DFT results

| Formula | Space group | Theory | Result |
|---|---|---|---|
| KLiHfTe₃ | P2₁/m | r2SCAN+rVV10 | Vzz(K) -0.44 ×10²¹ V/m²; EFG asymmetry parameter η at the K site 0.85; magnitude of e²qQ/h at the K site 0.649 MHz; highest-frequency K NQR line 0.362 MHz; Vzz(Li) 0.021 ×10²¹ V/m²; EFG asymmetry parameter η at the Li site 0.31 |
| Zr₂CuAl₃ | P6₃/mmc | r2SCAN | magnetic moment 0.23 μB/atom |